Compound; System; Functional; Remark; Result
a-HfO2 with a surface OH coverage of 6.7 per nm²; "reaction O-H* + LaCp3 → O-La(C5H5)2* + CpH (LaCp3 = tris(cyclopentadienyl)lanthanum) at a full inhibitor layer of aniline (bound by aniline + OH* → C6H6N* + H2O; 4.2 per nm²), less one molecule per cell,, cell footprint 1.19 nm², gas pressure set to 10 Pa"; transition-state theory on r2SCAN+rVV10; "not checked against measurements; a surface atom is drawn up, over an unknown barrier; an unconfirmed saddle; one patch of a glass that a learned potential made; with estimated vibrations"; "log10 of the net turnover frequency in s⁻¹ at 150 °C, neglecting competing reactions -14.3; log10 of the net turnover frequency in s⁻¹ at 250 °C, neglecting competing reactions -12.0; log10 of the net turnover frequency in s⁻¹ at 350 °C, neglecting competing reactions -10.4"
amorphous SiO2 with 4.1 OH per nm²; "bis(ethylcyclopentadienyl)ruthenium adsorbed on a full inhibitor layer of (tert-butyl)(dimethylamino)dimethylsilane (bound by SiMe2(tBu)(NMe2) + H* → SiC6H15* + C2H7N; 2.1 per nm²), less one molecule per cell,, 1.45 nm² cell"; optB88-vdW//r2SCAN+rVV10; "not checked against measurements; one patch of a glass that a learned potential made; the slab has a lower form"; E_ads of the molecule (negative = bound) -1.25 eV